Task: estimate the r2SCAN meta-GGA result for lanthanum hafnium fluoride (LaHfF7) (#4) (remark: signs depend on the cell's orientation).
Answer: second-order nonlinear coefficient d22 -0.16 pm/V, second-order nonlinear coefficient d16 0.06 pm/V, second-order nonlinear coefficient d14 0.05 pm/V and second-order nonlinear coefficient d23 0.03 pm/V

Task: estimate the HSE06 hybrid DFT result for LaRuSbO6 (#149).
Answer: high-frequency dielectric constant ε_∞ 4.33, index of refraction 2.08, optical anisotropy Δn 0.213, sub-gap reflectivity R 0.123 and electronic polarizability 15.7 Å³ per formula unit

Task: estimate the r2SCAN+rVV10 result for AgGaSiSe4 (#82) (at T = 300 K).
Answer: κ_L ∥ a (within one 100 nm grain) 1.2 W m⁻¹ K⁻¹, κ_L along b in a single 100 nm grain 1.2 W m⁻¹ K⁻¹ and intragranular κ_lat along the c axis (grain size 100 nm) 1.4 W m⁻¹ K⁻¹

Task: estimate the r2SCAN+rVV10 and r2SCAN result for barium tin sulfide (BaSnS2) (#6).
Answer: elastic modulus c46 1.0 GPa